compound	symmetry	system	functional	remark	result
ferroelectric orthorhombic HfO2	-	Hf-site Ti, net spin 2 μB at charge +2 and 1 μB at charge +1	HISS	the same atoms are lower as another defect; such values missed their lab check	full width at half maximum of the emission band at 0 K for electron capture at charge +2 0.55 eV
wurtzite GaN	P63mc	Mn on Ga's site, net spin 2 μB at charge +2 and 3 μB at charge +1	HSE	such values missed their lab check	full width at half maximum of the emission band at 0 K for electron capture at charge +2 0.52 eV
corundum (Al2O3)	-	O-site Br, net spin 0 μB at charge +5 and 1 μB at charge +4	DD-r2SCAN	it has rearranged away from the named sites; one charge is never the lowest (negative U); an unsure charge correction; such values missed their lab check	full width at half maximum of the emission band at 0 K for electron capture at charge +5 0.72 eV
beta-Si3N4	-	H in an interstitial position, net spin 1 μB at charge 0 and 0 μB at charge -1, in a metastable form at charge 0	HISS	one charge is never the lowest (negative U); such values missed their lab check	full width at half maximum of the emission band at 0 K for electron capture at charge 0 0.88 eV
diamond cubic Si	Fd-3m	Fe on Si's site, net spin 4 μB at charge 0 and 5 μB at charge -1	HSE	the spin is unsure; such values missed their lab check	full width at half maximum of the emission band at 0 K for electron capture at charge 0 0.10 eV
alpha-quartz SiO2	-	vacancy on the Si sublattice, net spin 0 μB at charge 0 and 1 μB at charge -1, in a metastable form at charge 0	r²SCAN	may be a broken-symmetry spin state; one charge is never the lowest (negative U); such values missed their lab check	full width at half maximum of the emission band at 0 K for electron capture at charge 0 0.52 eV; luminescence band width at 0 K for capture of a hole by the defect with charge -1 0.52 eV
4H-SiC	-	Si-site Nb, on the quasi-cubic site of Si, net spin 0 μB at charge +1 and 1 μB at charge 0	HISS	such values missed their lab check	full width at half maximum of the emission band at 0 K for electron capture at charge +1 0.37 eV; luminescence band width at 0 K for capture of a hole by the defect with charge 0 0.39 eV
HfZrO4	#7	Hf-site Pt, net spin 0 μB at charge -2 and 1 μB at charge -3, in a metastable form at charge -3	HSE	one charge is never the lowest (negative U); the host also self-traps holes; such values missed their lab check	luminescence band width at 0 K for capture of a hole by the defect with charge -3 0.62 eV
monoclinic ZrO2	#14	vacancy on the O sublattice, on the O site with 4 Zr neighbours at a mean 2.21 Å, net spin 1 μB at charge +1 and 0 μB at charge 0, in a metastable form at charge +1	r²SCAN	the host also self-traps holes; such values missed their lab check	luminescence band width at 0 K for capture of a hole by the defect with charge 0 0.49 eV
diamond-cubic Ge	Fd-3m	Au on Ge's site, net spin 1 μB at charge 0 and 0 μB at charge -1	DD-r2SCAN	the spin is unsure; such values missed their lab check	full width at half maximum of the emission band at 0 K for electron capture at charge 0 0.06 eV; luminescence band width at 0 K for capture of a hole by the defect with charge -1 0.04 eV
zinc-blende SiGe	#216	Si-site Hg, an ordered alloy, net spin 3 μB at charge +1 and 2 μB at charge 0	HISS	the spin is unsure; such values missed their lab check	full width at half maximum of the emission band at 0 K for electron capture at charge +1 0.11 eV